Calculated properties

1. wurtzite GaN [P6$_3$mc], B–Be defect pair (B$_{Ga}$–Be$_{i}$), charge +2, Cs symmetry, local vibrational mode: the 12th highest of 13, shared by the defect's Be and B, in a phonon gap: r2SCAN fraction of the mode's kinetic energy on one N atom 1.46 Å from the defect B atom 0.03, fraction of the mode's kinetic energy on a nearby Ga atom 0.02, angle of the mode eigenvector to the crystallographic c axis at the defect's beryllium atom 89 °